Simulation summary

zinc sulphide (P63mc), biaxially strained by +3% in the (0001) plane, cell otherwise fixed by PBEsol => me* 0.16 m₀; vs expt.: unstrained ZnS (phase not stated): electron mass 0.28 m_e (300 K)
ordered HfSn0.5Ge0.5O4 (Immm), -0.8% (001) biaxial strain by PBE => me* 0.34 m₀